Task: estimate the PW91 result for Y2AsPSe8 (space group I-4m2) (remark: doubtful).
Answer: mean density of states in a window of roughly ±0.4 eV centred on E_F 0.262 states/eV per atom